Calculated properties

| Crystal | Space group | Case | Functional | Remark | Result |
|---|---|---|---|---|---|
| Nb3MoS8 | R3m | - | HSE06+D3(BJ) | - | heat of formation -1.21 eV atom⁻¹ |
| Y₃ScS₄ | Pm3̄m, #221 | - | PBEsol | - | longitudinal sound velocity vl (polycrystalline) 6.038 km s⁻¹; isotropic aggregate VS 3.242 km s⁻¹; Debye temperature from elastic wave velocities 399.4 K |
| Ba4Cu2Sb3P | Cm | - | AM05 | - | DOS near EF (about ±0.2 eV) 0.515 states/eV per atom |
| K₂Li₂HfTe₄ | C222, #21 | - | PBEsol | without LO-TO splitting | highest-frequency Γ mode without LO–TO splitting 375 1/cm |
| ReMoB₂ | Amm2, #38 | - | PBEsol | - | isotropic aggregate VS 3.654 km s⁻¹; Debye temperature from elastic wave velocities 563.1 K |
| cubic perovskite BaNbO₃ | - | - | r2SCAN | - | electron-phonon resistivity at 300 K 10.3 μΩ cm |
| Pb₄Se₂STe | Cm, #8 | - | PBEsol | - | G_VRH 29.02 GPa; Young's modulus (Voigt–Reuss–Hill average) 73.41 GPa; Γ-point frequency of the computational cell's topmost phonon branch 172.5 1/cm; mixing enthalpy with respect to C2/m Pb₄S₃Te and C2/m Pb₄Se₃Te 0.475 meV/atom; Poisson's ratio (Voigt–Reuss–Hill average) 0.265; longitudinal sound velocity vl (polycrystalline) 3.317 km s⁻¹ |
| KSc2BiO6 | R3 | at 8 GPa | r2SCAN+D3(BJ) | - | static dielectric constant 12.4 |